formula, space group, theory, mixing energy relative to Sb2SeTe2 and Bi2SeTe2 in the R-3m structure [meV/atom]
BiSbSeTe2, P2/m, rev-vdW-DF2, 2.204